When orthorhombic barium manganese tetrafluoride [Cmc2$_1$, no. 36] is calculated with PBE, the calculated E$_{gap}$ is 2.69 eV.
We ran HSE06 on Ba3Er4O9 [P3] (remark: 4f levels left out) and found that its calculated E$_{gap}$ is 4.93 eV.
When BaNiO₂ [Cmcm] is calculated with r2SCAN+rVV10, the E$_{form}$ is -2.11 eV atom⁻¹.
We ran AFQMC on cohesion (against r2SCAN) on tetragonal lithium calcium germanate [I$\bar{4}$2m, no. 121] and found that its auxiliary-field quantum Monte Carlo correction to the cohesive energy is 0.00 eV atom⁻¹.
We ran r2SCANh on calcite-type cadmium(II) carbonate and found that its E$_{form}$ is -1.52 eV atom⁻¹. In the lab, it shows a formation enthalpy of -750.6 kJ/mol.
We ran r2SCAN+rVV10 on WOCl2 [P63/m] and found that its net spin moment is 0.00 μ_B/atom.
When triclinic F$_8$H$_2$MgSi [P$\bar{1}$, no. 2] is calculated with PBE0, the E$_g$^PBE0 is 11.05 eV.
We ran r2SCAN+U+rVV10 on monoclinic KMn$_2$NaO$_4$ [C2/m, no. 12] and found that its mean atomic volume is 11.7 Å^3/atom.
When tetragonal FeGeK$_2$Te$_4$ [I$\bar{4}$2m, no. 121] is calculated with r2SCAN, the mean atomic volume is 32.8 Å^3/atom.
When LiAsF4 [C2] is calculated with r2SCAN, the E$_{form}$ is -2.51 eV atom⁻¹.
When K3Cu2O4 [Cmcm] is calculated with r2SCAN, the ρ is 3.46 g/cm3, the ΔE vs. competing phases is -14 meV per atom and the cohesive energy is 3.63 eV atom⁻¹.
We ran HSE06 on trigonal AlBaHPb [P3m1, no. 156] and found that its calculated E$_{gap}$ is 0.78 eV.
We ran r2SCAN on tetragonal CsOs$_2$P$_2$ [I4/mmm, no. 139] and found that its calculated E$_{gap}$ is 0.00 eV.
We ran r2SCAN on filled skutterudite As$_{12}$BaOs$_4$ and found that its calculated E$_{gap}$ is 0.00 eV.
We ran r2SCAN+U on monoclinic Fe$_2$NaO$_3$ [C2/m, no. 12] and found that its E$_{form}$ is -1.66 eV atom⁻¹.
When KAgS [Fddd] is calculated with r2SCAN+rVV10, the net spin moment is 0.00 μ_B/atom.